DFT results

According to r2SCAN-D4/SMD//B3LYP-D4, ethylenediamine-assisted hydrolysis of the Si–O bond in Si(OH)2F-OSi(OH)3 (SiO2 cluster model) in aqueous solution (3 additional explicit water molecules, 1 M etchant, associative mechanism) (remark: this method missed its lab check; the change with temperature is unreliable) has a log₁₀(k_TST/s⁻¹) per bond (80 °C, [etchant] = 1 M) of 5.6.

At the ωB97M-V/C-PCM//B3LYP-D4 level, silicon–hydrogen bond cleavage by the NH2O⁻ ion in water for silicon modeled as a SiH(SiH3)2-H cluster (3 additional explicit water molecules, 1 M etchant, associative mechanism) (remark: this method missed its lab check; the change with temperature is unreliable) shows a log₁₀(k_TST/s⁻¹) per bond (80 °C, [etchant] = 1 M) of 1.4.